{"formula": "a shorted capacitor of wurtzite Al0.67Sc0.33N (0001) between Mo(110) electrodes", "case": "8 cation planes thick, ordered alloy with zigzag chains of the rarer cation, bcc Mo strained to fit the film, abrupt single-domain model, polarized from bottom to top, with one N vacancy in the layer of cation plane 2 from the bottom, one per 83 Å², neutral cell, planes counted from the interface that the polarization points away from", "xc": "r2SCAN+rVV10", "remark": "not checked against measurements", "out-of-plane polar cation–anion displacement in cation layer 7 [angstrom]": 0.52, "out-of-plane polar cation–anion displacement in cation layer 8 [angstrom]": 0.55}
{"formula": "shorted capacitor of wurtzite Al0.67Sc0.33N (0001) on Ti-ended TiN(111) and under W(110)", "case": "8 cation planes thick, ordered alloy with zigzag chains of the rarer cation, rock-salt TiN and bcc W strained to fit the film, abrupt single-domain model, polarized toward the top interface, planes counted from the interface that the polarization points away from", "xc": "r2SCAN+rVV10", "remark": "not checked against measurements; the bottom electrode is strained by up to 5.6%", "out-of-plane polar cation–anion displacement in cation layer 7 [angstrom]": 0.53, "out-of-plane polar cation–anion displacement in cation layer 8 [angstrom]": 0.56}
{"formula": "wurtzite Zn0.67Mg0.33O(0001) thin-film capacitor with its top and bottom Mo(110) electrodes shorted together", "case": "8 cation planes thick, ordered alloy with zigzag chains of the rarer cation, bcc Mo strained to fit the film, single domain, planes counted from the interface that the polarization points away from", "xc": "r2SCAN+rVV10", "remark": "not checked against measurements; the electrode is strained by up to 5.3%; an interface reacted", "out-of-plane polar cation–anion displacement in cation layer 7 [angstrom]": 0.61, "out-of-plane polar cation–anion displacement in cation layer 8 [angstrom]": 0.59}
{"formula": "short-circuited Co/wz-Al0.86Sc0.14N/Co heterostructure with all layers (0001)-oriented", "case": "8 cation planes thick, ordered alloy with zigzag chains of the rarer cation, hcp Co strained to fit the film, abrupt single-domain model, planes counted from the interface that the polarization points away from", "xc": "r2SCAN+rVV10", "remark": "not checked against measurements; an electrode reconstructed", "out-of-plane polar cation–anion displacement in cation layer 7 [angstrom]": 0.56, "out-of-plane polar cation–anion displacement in cation layer 8 [angstrom]": 0.61}
{"formula": "short-circuited capacitor of tetragonal P4mm PbZr0.5Ti0.5O3(001) with Rh-terminated RhAl(001) electrodes", "case": "16 cation planes thick, ending in (Zr,Ti)O2 below and PbO above, ordered alloy, CsCl-type RhAl strained to fit the film, abrupt single-domain model, polarized toward the top interface, planes counted from the interface that the polarization points away from", "xc": "r2SCAN+rVV10", "remark": "not checked against measurements; the electrode is strained by up to 5.2%", "out-of-plane polar cation–anion displacement in cation layer 7 [angstrom]": 0.35, "out-of-plane polar cation–anion displacement in cation layer 8 [angstrom]": 0.47, "out-of-plane polar cation–anion displacement in cation layer 9 [angstrom]": 0.35, "out-of-plane polar cation–anion displacement in cation layer 10 [angstrom]": 0.47, "out-of-plane polar cation–anion displacement in cation layer 11 [angstrom]": 0.35, "out-of-plane polar cation–anion displacement in cation layer 12 [angstrom]": 0.46}
{"formula": "a shorted capacitor of tetragonal (P4mm) PbZr0.5Ti0.5O3 (001) between Pd(001) electrodes", "case": "16 cation planes thick, ending in (Zr,Ti)O2 below and PbO above, ordered alloy, fcc Pd strained to fit the film, single domain, polarized toward the top interface, planes counted from the interface that the polarization points away from", "xc": "r2SCAN+rVV10", "remark": "not checked against measurements", "out-of-plane polar cation–anion displacement in cation layer 7 [angstrom]": 0.37, "out-of-plane polar cation–anion displacement in cation layer 8 [angstrom]": 0.50, "out-of-plane polar cation–anion displacement in cation layer 9 [angstrom]": 0.37, "out-of-plane polar cation–anion displacement in cation layer 10 [angstrom]": 0.50, "out-of-plane polar cation–anion displacement in cation layer 11 [angstrom]": 0.37, "out-of-plane polar cation–anion displacement in cation layer 12 [angstrom]": 0.50}
{"formula": "MFM capacitor at 0 V (ferroelectric: tetragonal P4mm BaTiO3 (001), both electrodes: Cr (001))", "case": "16 cation planes thick, ending in TiO2 below and BaO above, bcc Cr strained to fit the film, abrupt single-domain model, polarized away from the top interface, planes counted from the interface that the polarization points away from", "xc": "r2SCAN+rVV10", "remark": "not checked against measurements", "out-of-plane polar cation–anion displacement in cation layer 7 [angstrom]": 0.14, "out-of-plane polar cation–anion displacement in cation layer 8 [angstrom]": 0.15, "out-of-plane polar cation–anion displacement in cation layer 9 [angstrom]": 0.14, "out-of-plane polar cation–anion displacement in cation layer 10 [angstrom]": 0.15, "out-of-plane polar cation–anion displacement in cation layer 11 [angstrom]": 0.13, "out-of-plane polar cation–anion displacement in cation layer 12 [angstrom]": 0.14}